First-principles data

At the r²SCAN+rVV10 level, the reaction Si-O + HF → Si-F + H-O of one molecule with one Si-O bond in SiO2 (amorphous, ordinary density, from bond switching) (product structure from scission of a representative 1.63 Å bond in a 130° Si–O–Si bridge, target Si originally bound to 4 O, departing O to 2 Si) (remark: the glass is a bond-switching model) shows a Si(attacked)–O(leaving) distance of 2.58 Å, a Si–F_mol distance at the attacked Si of 1.59 Å, a F(molecule)–H(transferred) distance of 3.31 Å and a distance d(O–H) between the leaving and transferred atoms of 0.98 Å.
According to r²SCAN+rVV10, the reaction Si-O + HCl → Si-Cl + H-O of one molecule with one Si-O bond in P2O5-SiO2 glass with an atomic ratio Si:P of 8:1 (model composition Si32P4O74) (single typical site, bond length 1.63 Å, target Si coordination: 4 O, leaving O coordination: 2 Si, bond angle at O: 156°, molecule alongside but not yet reacted) (remark: the glass is a bond-switching model) has a Si(attacked)–O(leaving) distance of 1.63 Å, a Si–Cl_mol distance at the attacked Si of 4.27 Å, a Cl(molecule)–H(transferred) distance of 1.29 Å and a distance d(O–H) between the leaving and transferred atoms of 3.92 Å.